Experiment gives CoF2 (P42/mnm) a formation enthalpy of -692.9 kJ/mol (298 K).
Task: estimate the rev-vdW-DF2 result for rutile-type cobalt difluoride (remark: not checked against measurements; open d shells are described poorly without a U).
Answer: E_form -1.78 eV per atom

Task: estimate the DD-r²SCAN result for a substitutional Re impurity at the Si site in alpha-quartz silicon(IV) oxide (net magnetization 1 μB (q = 0), 2 μB (q = -1), metastable geometry for q = -1).
Answer: mass-weighted displacement ΔQ between charge states 0 and -1 3.18 amu^½ Å and max. atomic displacement, 0/-1 0.35 angstrom

Task: estimate the rev-vdW-DF2 result for the reaction IrF* → Ir* + F* on Ir(111) precovered with 2.9 I per nm² (1.03 nm² cell) (remark: this method missed its lab check on clean surfaces' barriers).
Answer: activation energy from the adsorbed reactant 1.29 eV, reverse barrier height, Eb,rev, from products at infinite separation on the surface 0.45 eV and difference in gas-referenced transition-state energy between the covered and clean surfaces (covered − clean) -0.03 eV

Q: What does rev-vdW-DF2 give for the dissociation of adsorbed CH₂NH₂ into adsorbed CH₂NH and adsorbed H on the Si-terminated (021) surface of C49-TiSi₂ (indexed with a < c < b) (remark: the surface itself rearranges)?
A: The length of the breaking N-H bond in the transition state is 1.41 angstrom, the magnitude of the TS imaginary frequency with the slab atoms held fixed is 1282 1/cm, the net atomic Bader charges summed over the adsorbate in the transition state is -1.02 e and the ZPE correction to Ea,fwd is -0.20 eV.

Task: estimate the rev-vdW-DF2 result for the reaction MoO* → Mo* + O* on Mo(110) precovered with 10.7 O per nm² (1.12 nm² surface supercell) (remark: this method missed its lab check on clean surfaces' barriers; the layer has a lower arrangement that the search missed; the saddle has no imaginary mode on a rigid slab; the layer rearranges into a higher form than its reference, and a lower one may exist).
Answer: difference in gas-referenced transition-state energy between the covered and clean surfaces (covered − clean) 1.69 eV

Task: estimate the PBEsol result for polar orthorhombic (Pca21) ZrO2 with Al on 6.25% of the cation sites and Ta on 6.25% of the cation sites ((001) film at -2% biaxial strain, one quasi-random Zr28Al2Ta2O64 cell) (remark: not checked against measurements).
Answer: computed energy gap (counting any defect levels) 3.62 eV

Q: What does HSE06 + Boltzmann transport with a constant mean free path give for Zr2Be17 (R-3m) (r2SCAN structure) (remark: not checked against measurements)?
A: The orbital magnetoresistance with the field perpendicular to the current (three-axis average, field × mean free path = 100 T nm) is 3.3 %, the orbital magnetoresistance with the field perpendicular to the current (three-axis average, field × mean free path = 1000 T nm) is 66 %, the orbital Δρ∥/ρ0 averaged over three axes at Bℓ = 100 T·nm is 1.9 % and the orbital Δρ∥/ρ0 averaged over three axes at Bℓ = 1000 T·nm is 30 %.

Task: estimate the r²SCAN+rVV10//rev-vdW-DF2 result for solid Ga(C8H14NO)Cl2 (C8H14NO has SMILES CC([O-])=CC(C)=NC(C)C) (molecular crystal, space group P21/c, 4 formula units per primitive cell) (remark: the same calculation in rev-vdW-DF2 missed its lab check on differences between like compounds).
Answer: electronic sublimation energy (no vibrational corrections) 120.8 kJ mol⁻¹ and ΔH_subl at 298 K (est., static energy less 2RT) 115.9 kJ mol⁻¹

Q: What does transition-state theory on RPBE//r²SCAN+rVV10 give for the reaction O-AlMe2* + H2O → O-AlMe(OH)* + CH4 (co-reactant's ligand exchange; following O-H* + AlMe3 → O-AlMe2* + CH4; the grafted Al is bonded to one O and one OH of the surface) on hydroxylated α-Al₂O₃(0001) with 15.3 bridging OH/nm² (surface cell area 1.37 nm²) (remark: r2SCAN+rVV10 missed its lab check on barriers)?
A: The lg(k/s⁻¹), adsorbed state → TS, at 300 °C is 5.9 and the lg(k/s⁻¹), adsorbed state → TS, at 400 °C is 6.7.

Q: What does PBE0-D3(BJ)//ωB97X-D3(BJ) give for the gas-phase dissociation Nb(OEt)5 → Nb(OEt)4 + OEt (remark: not checked against measurements; a structure keeps a stray imaginary mode)?
A: The 0 K bond dissociation energy is 3.66 eV.

Task: estimate the r2SCAN result for a Ga atom (bonded to 4 O; 2.59 Å from the defect) at an O vacancy (charge +2; the missing O was bonded to 1 Ga and 2 Zn; nearest metals Zn at 2.0 Å, Zn at 2.0 Å, Ga at 2.6 Å, Ga at 2.9 Å and In at 3.7 Å) in amorphous InGaZnO4 (remark: such values missed their lab check; a learned potential made the glass; includes a lasting rearrangement of the glass).
Answer: ⁷¹Ga NMR quadrupolar coupling parameter C_Q 12.4 MHz and electric field gradient asymmetry parameter 0.34

Q: What does r²SCAN+rVV10 give for a shorted parallel-plate capacitor made of (0001)-oriented WZ Al₀.₆₇Sc₀.₃₃N and (111)-oriented, titanium-terminated TiC electrodes (t = 8 cation layers, ordered zigzag chains of minority cations, TiC (B1) strained to film, monodomain, abrupt interfaces, layers numbered along +P) (remark: not checked against measurements; the electrode is strained by up to 7.1%)?
A: The out-of-plane polar displacement of cations relative to anions in cation layer 1 is 0.51 angstrom, the out-of-plane polar displacement of cations relative to anions in cation layer 2 is 0.49 angstrom, the out-of-plane polar displacement of cations relative to anions in cation layer 3 is 0.49 angstrom, the out-of-plane polar displacement of cations relative to anions in cation layer 4 is 0.49 angstrom, the out-of-plane polar displacement of cations relative to anions in cation layer 5 is 0.50 angstrom and the out-of-plane polar displacement of cations relative to anions in cation layer 6 is 0.49 angstrom.

Task: estimate the LC-ωPBE-D3(BJ)/SMD//B3LYP-D4 result for the aq. reaction producing SiF(NH₂)₂(ONH₂) + SiH₃(NH₂) from NH₂OH + SiF(NH₂)₂(NHSiH₃) (in pure water, 1 M undissociated molecules, continuum solvation only) (remark: checked against only a few measurements).
Answer: Gibbs free energy of reaction at 25 °C -20.2 kJ mol⁻¹

Task: estimate the PBEsol ΔSCF on r²SCAN+rVV10 geometries result for an N atom (bonded to 2 C and Si, and to Si of the surface) of intact adsorbed SiMe3(NMe2) on clean (0001) surface of β-Si₃N₄ (adsorbed at a surface density of 0.67 × 10¹⁴ per cm²) (remark: not checked against measurements; the surface is metastable, as it has a lower form; at best metastable, as a reacted form is lower).
Answer: N 1s core-level shift relative to N bonded to 2 C and one Si in gas-phase SiMe3(NMe2) 1.98 eV

Q: What does LAK ΔSCF on r²SCAN geometries give for a metal with a share of the trapped electrons at an O vacancy (charge 0) in a-InZnO (In:Zn = 1:3) (remark: not checked against measurements; a learned potential made the glass; some sites may ionize in a larger cell; some sites aren't minima in HSE06; some sites include a lasting rearrangement of the glass)?
A: The average Zn 2p chemical shift at 8 zinc sites from the mean zinc binding energy in the defect-free film is -0.07 eV, the lowest Zn 2p binding energy shift among 8 Zn sites with respect to the Zn average in the defect-free film is -0.28 eV, the Eb(Zn 2p, highest of 8 Zn sites) − Eb(Zn 2p, defect-free film mean) is 0.15 eV and the 1σ spread of the Zn 2p core-level binding-energy shift over 8 sites where that atom is Zn is 0.16 eV.

Q: What does harmonic transition-state theory on rev-vdW-DF2 give for the reaction Ru(Me-amd)(CO)* → Ru(CO)* + Me-amd* on Ru(10-15) (Me-amd: N,N'-dimethylacetamidinate) (remark: this method missed its lab check on barriers)?
A: The log₁₀ of the forward rate constant kf (s⁻¹) at 200 °C is 7.7, the log₁₀ of the forward rate constant kf (s⁻¹) at 300 °C is 8.6, the log₁₀ of the forward rate constant kf (s⁻¹) at 400 °C is 9.3 and the base-10 logarithm of the per-site reverse rate constant in s⁻¹ at 300 °C and unit coverages is 5.7.